DFT results

CdTeMoO$_{6}$ (P$\bar{4}$2$_{1}$m, tetragonal), freestanding sheet, 2-layer stack by r2SCAN+rVV10 → ionization potential 8.29 eV
ordered SnS$_{1.5}$Se$_{0.5}$ (Cm, monoclinic), freestanding sheet, 3-layer stack by rev-vdW-DF2 (remark: doubtful) → ionization potential 6.21 eV